* α-cristobalite SiO2(101) at a hydroxyl coverage of 4.9 nm⁻² (one OH per silanol Si), reaction O-SiH3* + Me2NNH2 → O-SiH2(NHNMe2)* + H2 (co-reactant's ligand exchange; following O-H* + SiH3(NiPr2) → O-SiH3* + HNiPr2; the grafted Si is bonded to one O of the surface), periodic cell with a 1.63 nm² cross section: transition-state theory on HSE06-D3(BJ)//r²SCAN+rVV10 (remark: r2SCAN+rVV10 missed its lab check on barriers) base-10 logarithm of the forward reaction rate (s⁻¹ per vacant site) for the gaseous reactant at 1 Torr and 100 °C -8.1, base-10 logarithm of the forward reaction rate (s⁻¹ per vacant site) for the gaseous reactant at 1 Torr and 200 °C -6.6, base-10 logarithm of the forward reaction rate (s⁻¹ per vacant site) for the gaseous reactant at 1 Torr and 300 °C -5.6, base-10 logarithm of the forward reaction rate (s⁻¹ per vacant site) for the gaseous reactant at 1 Torr and 400 °C -4.9, log10 k for the surface reaction of the adsorbed reactant (k in s⁻¹, 100 °C) -7.3, log10 k for the surface reaction of the adsorbed reactant (k in s⁻¹, 200 °C) -3.4
* amorphous In-Zn-O with In:Zn = 1:1, O atom (bonded to 1 In and 2 Zn; 3.36 Å from the defect) at an O vacancy (charge 0; the missing O was bonded to 1 In and 2 Zn; nearest metals Zn at 1.4 Å, Zn at 1.7 Å, In at 1.9 Å, Zn at 3.4 Å and Zn at 3.5 Å): LAK on r²SCAN geometries (remark: such values missed their lab check; a learned potential made the glass) ¹⁷O quadrupole coupling constant (C_Q) 4.17 MHz
* clean m-HfO2(001), surface Hf atom (bonded to 6 O; 0.9 Å below the adsorbate-free surface's top heavy atom) beside reacted SiF4 (split into F3Si (on Hf and O) and F (on Hf)), θ = 0.95 nm⁻²: HSE06 ΔSCF on r²SCAN+rVV10 geometries (remark: its lab check passed, but had no case like this; the surface is metastable, as it has a lower form; its calibration, in a metal, may not carry over; other products may be lower; less sure for a transition metal in a compound) Hf 4f7/2 core ionization energy (relative to the vacuum level of the surface with no adsorbate, calibrated using one experimental peak) 22.12 eV
* dititanium nitride in P42/mnm, Cr_Ti: RPBE on r²SCAN geometries (remark: not checked against measurements) defect formation energy of dissolved Cr, chemical potentials fixed by bulk Cr and bulk Ti 1.50 eV
* 4H-silicon carbide, F_C–Al_Si complex, 4H polytype, charge +1, spin 1/2, on the hexagonal site of Si and the quasi-cubic site of C, about Cs symmetry, nucleus: Al with 3 C at 1.93 to 1.95 Å and 1 F at 1.95 Å, part of the defect, 3.43 Å from the atom with the most spin: DFT-HSE06 (remark: this charge is never the stable one; the isotropic part lacks core polarization) isotropic ²⁷Al HFCC 6.64 MHz, ²⁷Al dipolar hyperfine coupling b (A_∥ = a_iso + 2b) 3.11 MHz
* hydroxylated α-Al2O3(0001), with 5.1 terminal OH and 5.1 bridging OH per nm², reaction O-H* + GaMe3 → O-GaMe2* + CH4 (first ligand exchange), periodic cell with a 1.37 nm² cross section: r²SCAN+rVV10 (remark: not checked against measurements) binding energy of the reactant to the surface (negative if bound) -0.99 eV, reaction energy after byproduct desorption, relative to the separated reactants -2.05 eV, ΔE_rxn (separated reactants → separated products, best site found) -2.24 eV, reaction energy from isolated reactants to adsorbed products (before desorption) -1.95 eV
* a-In–Ga–Zn–O with cation ratio In:Ga:Zn = 3:1:2, O atom (bonded to 2 In and 1 Ga; 2.51 Å from the defect) at an O vacancy holding two H (charge 0; as two H on metals; the missing O was bonded to 4 In; nearest metals In at 2.1 Å, In at 2.2 Å, In at 2.5 Å, In at 2.5 Å and Ga at 3.6 Å): DFT-r2SCAN (remark: such values missed their lab check; a learned potential made the glass) ¹⁷O quadrupole coupling constant (C_Q) 5.08 MHz, EFG asymmetry parameter η 0.18
* the gas-phase dissociation ZrF4(PH3)⁻ (in loosely held pieces) → ZrF3(PH3)⁻ (as loosely held pieces) + F: ωB97M-V//ωB97X-D3(BJ) (remark: not checked against measurements) dissociation energy D_0 6.30 eV
* SiH2Cl on the PF3-modified Mo3Si(110) slab (silicon termination, initial PF3 surface density 3.7 per nm²), simulation cell of 1.35 nm² in the surface plane: optB88-vdW//rev-vdW-DF2 (remark: the same calculation in rev-vdW-DF2 missed its lab check on clean surfaces) formation energy referenced to gas-phase SiH4, HCl and H2 -1.51 eV, ΔE_ads relative to the clean surface (positive = weaker adsorption) 0.42 eV
* reaction Mo(C6H6)2(g) + 2 SiH3CH3(g) → MoSi2(s) + 7 C2H2(g) + 5 H2(g), per Mo(C6H6)2 consumed: ωB97M(2) with measured sublimation enthalpies and rev-vdW-DF2's formation energy of the solid (remark: the same calculation in ωB97M-V missed its lab check) enthalpy of reaction at 298 K 13.48 eV
* hexagonal La2O3 in P-3m1, Zr on La's site next to interstitial O, charge +1, on the O site with 6 La at 2.73 Å, atom: O with 1 O at 1.47 Å, 1 Zr at 2.27 Å and 3 La at 2.50 to 3.11 Å, part of the defect: DFT-r2SCAN ground-state Bader charge of O -0.76 e
* NH3-promoted aqueous hydrolysis of the Si–H bond in a Si(SiH3)(OH)2-H cluster representing silicon, associative attack at 1 molar etchant, with 3 more water molecules included explicitly: PBE0-D3(BJ)/SMD//B3LYP-D4 (remark: this method missed its lab check) Gibbs free energy of association of the separated reactants into the reactant complex at 25 °C 5.2 kJ/mol, relative Gibbs energy of TS1 (Si-O bond forming and H transfer, 25 °C, separated reactants taken as zero) 44.4 kJ/mol, Gibbs free energy of the intermediate (adduct) relative to the separated reactants at 25 °C 39.0 kJ/mol, Gibbs free energy of TS2 (Si–H bond cleavage with H transfer) relative to the separated reactants at 25 °C 57.5 kJ/mol, G_rel of the product complex (25 °C, reference: infinitely separated reactants) -71.3 kJ/mol
* ordered Hf0.5Zr0.5O2 in Pc, Rh_Hf, total magnetization (μB): 1 for q = -4, 0 for q = -5, metastable minimum for q = -4: DD-r²SCAN (remark: it has rearranged away from the named sites; one charge is never the lowest (negative U); the host also self-traps holes; such values missed their lab check) PL FWHM (0 K, hole capture, initial charge -5) 0.49 eV
* Si(100)-(2×1):H with one H per dimer atom, etch step (*Si)2(*SiH)Si• + CH3Cl(g) → (*Si)2(*SiH)SiCl + CH3(g) (the dangling bond taking Cl from CH3Cl), periodic slab with a lateral area of 1.18 nm²: HSE06-D3(BJ)//r²SCAN+rVV10 (remark: its k-points omit Γ, so the gap may be too wide) calculated initial thin-slab band gap including surface states 1.47 eV, highest occupied level of the slab relative to the vacuum level before reaction -5.29 eV, lowest unoccupied level of the slab relative to the vacuum level before reaction -3.82 eV, calculated energy gap E_g of the thin slab with its surface states at the transition state 1.31 eV, calculated gap between the highest occupied and lowest unoccupied levels of the thin slab, surface states included, after the step and loss of any gaseous product 2.10 eV, vacuum-referenced energy of the slab's highest occupied state after reaction and desorption of any volatile product -5.71 eV
* amorphous In-Zn oxide (In:Zn = 1:5), Zn atom (bonded to 4 O; 3.36 Å from the defect) at an O vacancy holding one H (charge -1; as H on metal; the missing O was bonded to 4 Zn; nearest metals Zn at 1.7 Å, Zn at 1.8 Å, Zn at 1.9 Å, Zn at 2.1 Å and Zn at 3.2 Å): LAK on r²SCAN geometries (remark: such values missed their lab check; a learned potential made the glass; it may ionize in a larger cell; metals trap two of the electrons, and in HSE06 such forms are almost never as stable as charge +1) C_Q(⁶⁷Zn) 27.3 MHz
* free-standing β-Ga2O3 (100) slab (C2/m phase) with 6 cation layers, 12.2 × 3.0 × 5.8 Å indexing cell, p(2×1), bare, 2 Zn_Ga with 1 V_O per 35 Å² cell, dopants in the sub-surface cation layer: r²SCAN+rVV10 (remark: not checked against measurements) solution energy (taking up wurtzite ZnO and giving off β-Ga2O3) 0.867 eV per Zn, ΔE_vac(doped) − ΔE_vac(undoped) with ΔE_vac taken as dopant-side face minus far face -0.09 eV
* reaction Al(EtCp)(CH3)* → Al(CH3)* + (EtCp)* on Al/Ru-terminated RuAl(110): harmonic transition-state theory on optB88-vdW//rev-vdW-DF2 (remark: the same calculation in rev-vdW-DF2 missed its lab check on barriers; an adsorbate's ring lies on the surface, and has nearly left its metal) log10 k_f(200 °C) in s⁻¹ 12.1, log10 k_f(300 °C) in s⁻¹ 12.2, log10 k_f(400 °C) in s⁻¹ 12.3
* the gas-phase ligand exchange Mo(CH2CHCH2)Cp(CO)2 + Al(CH3)2Cl → MoCpCl(CO)2 + Al(CH2CHCH2)(CH3)2: PW6B95-D3(BJ)//ωB97X-D3(BJ) (remark: not checked against measurements; one step's saddle wasn't found in DFT) 298 K enthalpy of the transition structure for elementary step 1 of 2 on the singlet PES relative to infinitely separated reactants 90.3 kJ/mol
* trigonal yttrium oxyfluoride, vanadium on the yttrium site: DD-RSH-CAM shortest V–O bond length, q = +2 1.68 Å, displacement of V from the lattice site in charge state +2 0.77 Å, shortest V–O bond length, q = +1 1.75 Å, displacement of V from the lattice site in charge state +1 0.62 Å, shortest V–O bond length, q = 0 1.95 Å, displacement of V from the lattice site in charge state 0 0.34 Å
* the reaction RuF5* → RuF4* + F* on Ru/Si-terminated CsCl-type RuSi(110) precovered with 10.3 F per nm², 0.97 nm² cell: harmonic transition-state theory on RPBE//rev-vdW-DF2 (remark: the surface itself rearranges; the layer rearranges into a lower form than its reference; an adsorbed state may be short-lived; the layer has a lower arrangement that the search missed; counts from the reactant's rearranged layer; the top may be too high, as its layer is in a higher form than the reactant's; the search may have missed a lower arrangement of the layer; may include a further rebuilding of the surface; the layer is metastable; no saddle was found on the path; may be too fast, as any rise to the separated fragments isn't counted) log10 k_f(200 °C) in s⁻¹ 12.4, log10 k_f(300 °C) in s⁻¹ 12.7, log10 k_f(400 °C) in s⁻¹ 13.0
* rhombohedral LAO in R-3c, Co_Al, ground-state configuration in each charge state: DD-r²SCAN (remark: a doubtful electronic state; not checked against measurements) ε(+1/0) − E_v 1.25 eV
* bare Ti(0001), C atom (in C5HF4O2; bonded to 2 C and O, and to Ti of the surface) of reacted hexafluoroacetylacetone (enol) (split into C5HF4O2 (on Ti), 2 × F (on Ti) and H (on Ti)), coverage 0.84 per nm²: PBEsol ΔSCF on r²SCAN+rVV10 geometries (remark: not checked against measurements; other products may be lower) core-level C 1s binding-energy shift (relative to C bonded to O and 2 C in gaseous Hhfac, 1.23, 1.43 and 1.54 Å from its heavy neighbours, after adding the adsorbate-free surface's work function) -3.41 eV
* germanium in Fd-3m, Pd dopant on the Ge lattice site at the Shockley partial with 90° between its line and Burgers vector, Burgers vector 1/6⟨112⟩, line along ⟨110⟩, glide plane (111), core structure: glide set, with the double-period reconstruction, one defect per 16.1 Å of line: DFT-r2SCAN (remark: this method missed its lab check in Si) binding energy to the dislocation (positive = attractive) at a Fermi level 0.02 eV above the VBM 0.93 eV, binding energy to the dislocation (positive = attractive) at a Fermi level 0.24 eV above the VBM 1.12 eV
* gallium(III) phosphide, H_i–Zn_Ga complex, ground-state configuration in each charge state: DFT-HSE06 (remark: the pair may not be bound; not checked against measurements) relaxation volume in charge state -2 with the Fermi level at the valence band maximum 3.3 Å3, defect relaxation volume in charge state -2 at E_F = E_CBM 9.6 Å3, lower bound over defect orientations of the formation energy change per unit tensile biaxial strain in the (001) plane, charge -2, Fermi level at VBM -23 meV/%, maximum dE_f/dε over defect orientations for biaxial tensile strain in the (001) plane, q = -2, E_F at the VBM -20 meV/%, dE_f/dε for uniaxial stress ∥ [110] (ε > 0 in tension, q = -2, E_F = E_VBM, min. over orientations) -16 meV/%, max. dE_f/dε over orientations (uniaxial stress ∥ [110], tensile ε > 0, q = -2, E_F = E_VBM) -3 meV/%